compound & case & method & result \\
\hline
second transition state in the aqueous cleavage of the Si-P bond of SiH2(OH)-PH2 (a cluster model of phosphorus-doped silicon) by NH2O⁻ & 3 further explicit waters, etchant at 1 mol/L, associative path; at this point: Si-P breaks & B3LYP-D4/C-PCM & Si-P distance (bond to the leaving group) 3.201 Å; magnitude of the imaginary frequency 100 cm-1 \\
second intermediate in the aqueous cleavage of the Si-P bond of Si(OH)3-PH2 (a cluster model of phosphorus-doped silicon) by water & 3 further explicit waters, in pure water, associative path; at this point: with the bond broken and a new group on the center & B3LYP-D4/C-PCM & Si-P distance (bond to the leaving group) 3.915 Å \\